Calculated properties

- Mo (molybdenum) (space group #229), Ru_Mo-N_i pair, 108-site supercell, 4.84 Å apart, sharing 1 host neighbour, N beside 6 Mo: r2SCAN meta-GGA shortest N-Mo distance 1.95 Å